Calculated properties

When Os substituting for Fe in MnFePt4Ga2 (P4/mmm) (1 in 4) is calculated with DFT (r2SCAN), the lattice constant a is 3.967 Å, the lattice constant c is 7.397 Å, the mean dopant-site bond length (CN = 12) is 2.744 Å and the change in cell volume per atom is 0.740 %.
We ran hybrid DFT (HSE06) on neutral Se on the S site in Hg4SSe3 (No. 25) (cell size N_atoms = 32) and found that its calculated ε(lowest unoccupied) − ε(highest occupied) is 0.043 eV.
When the (100) surface of InGa2P3 (C2/m) (6.0 Å film) is calculated with hybrid DFT (HSE06), the surface energy σ is 0.76 J/m^2.
When a sheet of SnGeO3 (P21/c) (1 layer) is calculated with DFT (LDA), the electron affinity (EA) is 3.70 eV.
We ran rVV10 on Cu-site Ag in copper(II) metasilicate (No. 51) (1 of 8 replaced) (remark: not the ground state) and found that its ΔE_sub is 1.62 eV.
When Cl substituting for Se (3-fold site) in RbTlCdSe2 (C2/m) (1 in 12) is calculated with PET-OMat-S (machine-learned potential), the ΔE_sub is -0.87 eV.
We ran DFT (PBEsol) on CdZn2S2Te (P3m1) and found that its formation energy is -0.57 eV atom⁻¹.
We ran DFT (r2SCAN) on a (110)-oriented surface of CuRh4Hf5 (No. 123) (9.2 Å thick film) and found that its surface energy σ is 1.67 J/m^2.
When a (001)-oriented surface of In6Ir4Sr (No. 121) (10.0 Å thick film) is calculated with DFT (PBEsol), the surface energy σ is 1.43 J/m^2.
We ran PET-OMat-S (machine-learned potential) on W-site vanadium (next to 1 S and 5 Se) in W3TaS3Se5 (No. 1) (1 of 6 replaced) (remark: doubtful: it includes the strain energy of another functional's geometry) and found that its ΔE_sub is -0.51 eV.
When Al substituting for Pb in Sc2Pd2Pb (P4/mbm) (1 in 6) is calculated with DFT (r2SCAN), the lattice constant a is 7.595 Å, the lattice constant c is 3.340 Å, the mean dopant-site bond length (CN = 14) is 3.133 Å and the change in cell volume per atom is -1.235 %.
When Sc-site Lu in Heusler GaCu2Sc (No. 225) (1 of 8 replaced) is calculated with DFT (PBEsol), the DOS within ~0.4 eV of EF is 0.348 states/eV per atom.
When neutral interstitial Ge in Sn5GeSi4 (No. 8) (cell size N_atoms = 30) is calculated with SOGGA, the calculated ε(lowest unoccupied) − ε(highest occupied) is 0.000 eV.
When the (100) surface of Cu2GeS3 (Imm2) (7.5 Å film) is calculated with DFT (r2SCAN), the surface energy σ is 0.40 J/m^2.
We ran PET-OMAD-S (machine-learned potential) on Al-site Tl (site 2 of 3) in Al3GaIn2As6 (No. 1) (1 of 12 replaced) and found that its ΔE_sub is 1.27 eV.
We ran hybrid DFT (HSE06) on a neutral Zn vacancy (next to 4 S) in Mg2Zn4S5Te (P3) (36-atom cell) and found that its calculated largest energy gap near the Fermi level is 3.341 eV and its calculated ε(lowest unoccupied) − ε(highest occupied) is 0.000 eV.
We ran MACE-MPA-0 (machine-learned potential) on a (110)-oriented surface of CuNiCo (No. 99) (6.9 Å thick film) and found that its surface energy σ is 2.05 J/m^2.
When the (100) surface of Ti6CoCu (I4/mmm) (10.5 Å film) is calculated with hybrid DFT (HSE06), the E_vac − EF is 3.82 eV.
We ran hybrid DFT (HSE06) on a (100)-oriented surface of AgRbH2Br4 (No. 23) (9.2 Å thick film) and found that its electron affinity (EA) is 2.77 eV.
We ran WC on a (0001)-oriented surface of SnCu3 (No. 194) (8.5 Å thick film) (remark: doubtful) and found that its E_vac − EF is 4.59 eV.
We ran SG4 on Cu-site Cd in CuCoTi2 (No. 225) (1 of 8 replaced) and found that its DOS within ~0.4 eV of EF is 1.212 states/eV per atom.
We ran HISS on GeSi4 (I-4m2) and found that its calculated largest energy gap near the Fermi level is 1.316 eV and its calculated ε(lowest unoccupied) − ε(highest occupied) is 1.316 eV. In the lab, Si0.8Ge0.2 (alloy, amorphous) shows an optical gap of 1.62 eV (film, hydrogenated (a-Si1-xGex:H), glow discharge).
When Fe-site Ta in iron monosilicide (No. 221) (1 of 16 replaced) is calculated with DFT (r2SCAN), the ΔE_sub is 3.06 eV.
We ran DFT (PBEsol) on a (11-20)-oriented surface of Nb3TiCN3 (No. 160) (4.6 Å thick film) and found that its surface energy σ is 2.89 J/m^2.